Simulation summary

Compound, Space group, System, Theory, Remark, Result
β-Ga2O3, C2/m, "N on O's site next to a vacancy of O, charge -1, on the O site with 3 Ga at 1.84 to 1.94 Å and the O site with 4 Ga at 1.87 to 2.07 Å, atom: Ga with 4 O at 1.92 to 2.12 Å and 1 N at 1.94 Å, 1.9 Å from the defect", r2SCAN ΔSCF, "such values missed their lab check, which had only other elements", "Ga 2p binding energy shift with respect to the corresponding site in the pristine bulk -0.50 eV; Ga 2p XPS chemical shift vs. the mean of all gallium sites in the defect-free crystal -0.55 eV; Ga 2p BE shift due to initial-state effects, relative to the same lattice site in the pristine bulk -0.20 eV; final-state contribution to the Ga 2p core-level shift relative to the same site in the perfect crystal -0.30 eV"
M-phase (P21/c) Hf0.5Zr0.5O2 (-101) film with 8 layers of metal ions and vacuum on both sides, -, "Hf and Zr on alternate atomic planes, top and bottom surfaces each with 1 O exchanged for 1 NH per 35 Å² cell", r2SCAN+rVV10, not checked against measurements, "layer-averaged bond length for cation layer 1 (layer 1 outermost, both faces averaged) 2.098 Å; layer-averaged bond length for cation layer 2 (layer 1 outermost, both faces averaged) 2.132 Å; layer-averaged bond length for cation layer 3 (layer 1 outermost, both faces averaged) 2.138 Å; layer-averaged bond length for cation layer 4 (layer 1 outermost, both faces averaged) 2.135 Å"
"SiH3(NEt2) adsorbed on fluorinated monoclinic HfO2(-111), with 18.3 F per nm²", -, 0.76 intact molecules per nm², rev-vdW-DF2//r2SCAN+rVV10, "not checked against measurements; the surface is metastable, as it has a lower form; a bond of the surface opens", Ead (negative values indicate attraction to the surface) -0.71 eV
bare β-Si3N4(0001), -, "Cl atom (bonded to Al, and to Si of the surface) of intact adsorbed AlMe2Cl, coverage 0.67 per nm²", r2SCAN on r2SCAN+rVV10 geometries, "the surface is metastable, as it has a lower form; at best metastable, as a reacted form is lower", Bader effective charge of chlorine in the ground state -0.78 e; q_Bader(Cl) with the core hole (hole charge included) -0.04 e; change in adsorbate Bader electron population from the ground state to the core-hole state (overestimates electron transfer) 0.22
Mo (molybdenum), Im-3m, "(110) cleavage with H occupying interstitial sites on the fracture plane, 3.56 H atoms/nm² (1 per 4 primitive in-plane cells), charge-neutral supercell, cleavage plane between atomic layers 2.23 Å apart, H in the crystal prior to cleavage", DFT-r2SCAN, -, H Bader charge -0.55 e; nearest H–Mo separation 1.828 Å; out-of-plane expansion at the sheet 0.07 Å
AlMe3 adsorbed on bare rutile SnO2(110), -, 0.78 intact molecules per nm², RPBE-D3//r2SCAN+rVV10, "not checked against measurements; the gap nearly closes, so it's sensitive to the cell and method; depends on the slab's thickness; at best metastable, as a reacted form is lower in r2SCAN+rVV10", adsorption energy with respect to half a free trimethylaluminium dimer -1.03 eV
"Ti single atom + V_S(top) + V_S(bottom), nearest pair, in free-standing 1T-TiS2 monolayer", -, -, RPBE on r2SCAN+rVV10 geometries, not checked against measurements; the empty opening is metastable; a trap on the path costs more to leave, cross-layer diffusion barrier starting at the landing site 0.65 eV
"amorphous multicomponent oxide with In, Ga and Zn cations in a mole ratio of 1:4:1", -, "O atom (bonded to 2 Ga and 1 Zn; 3.78 Å from the defect) at an O vacancy (charge +2; the missing O was bonded to 1 In and 2 Ga; nearest metals Ga at 2.1 Å, Ga at 2.3 Å, Ga at 2.5 Å, In at 2.9 Å and Ga at 2.9 Å)", HSE06 on r2SCAN geometries, such values missed their lab check; a learned potential made the glass, ¹⁷O QCC (C_Q) -5.82 MHz